Within rev-vdW-DF2//r2SCAN+rVV10, the reaction O-H* + Ru(tmm)(CO)3 → O-Ru(CO)3(tmm·H)* (Ru(tmm)(CO)3 = tricarbonyl(trimethylenemethane)ruthenium) at a full inhibitor layer of (3-aminopropyl)triethoxysilane (bound by APTES + H* → SiC7H18NO2* + C2H6O; 1.4 per nm²) on a-SiO2 with an OH site density of 4.1 sites/nm² (slab cell with a surface area of 1.45 nm²) (remark: not checked against measurements; an unconfirmed saddle; one patch of a glass that a learned potential made; the slab has a lower form) is found to have a transition-state energy (relative to the separated reactants) of 1.49 eV, an activation barrier (from the adsorbed state) of 2.03 eV and a shift of the transition-state energy by the inhibitor (inhibited less uninhibited surface, each at its best site) of 1.25 eV.
The reaction RuCp2 → C10H9Ru* + H* (by C-H scission, on the surface's metal atoms; RuCp2 = bis(cyclopentadienyl)ruthenium) at a full inhibitor layer of aniline (bound by aniline → C6H6N* + ½ H2; 4.5 per nm²) on clean TiN(100) surface (slab cell with a surface area of 1.78 nm²) was studied in r2SCAN+rVV10 (remark: not checked against measurements; from a constrained structure, not a true saddle), where its transition-state energy (relative to the separated reactants) equals 3.29 eV and its shift of the transition-state energy by the inhibitor (inhibited less uninhibited surface, each at its best site) equals 2.55 eV.
Within HSE06-D3(BJ)//r2SCAN+rVV10, the reaction O-H* + Hf(NMe2)4 → O-Hf(NMe2)3* + HNMe2 (Hf(NMe2)4 = tetrakis(dimethylamido)hafnium) at a full inhibitor layer of ethanethiol (bound by EtSH + OH* → C2H5S* + H2O; 3.3 per nm²), less one molecule per cell, on amorphous HfO2 with 6.7 OH per nm² (1.19 nm² cell) (remark: not checked against measurements; an unconfirmed saddle; one patch of a glass that a learned potential made) is found to have a transition-state energy (relative to the separated reactants) of -1.45 eV and a shift of the transition-state energy by the inhibitor (inhibited less uninhibited surface, each at its best site) of 0.60 eV.
The reaction Ti(NMe2)4 → C8H23N4Ti* + H* (by C-H scission; Ti(NMe2)4 = tetrakis(dimethylamido)titanium) at a full inhibitor layer of bis(dimethylamino)dimethylsilane (bound by SiMe2(NMe2)2 → SiC6H17N2* + ½ H2; 1.9 per nm²) on pristine Ru(0001) (slab cell with a surface area of 1.57 nm²) was studied in rev-vdW-DF2//r2SCAN+rVV10 (remark: not checked against measurements; the inhibitors move aside, over an unknown barrier), where its transition-state energy (relative to the separated reactants) equals 0.85 eV, its activation barrier (from the adsorbed state) equals 1.39 eV, its shift of the transition-state energy by the inhibitor (inhibited less uninhibited surface, each at its best site) equals 3.50 eV and its reaction energy (from the separated reactants to the adsorbed products) equals 0.45 eV.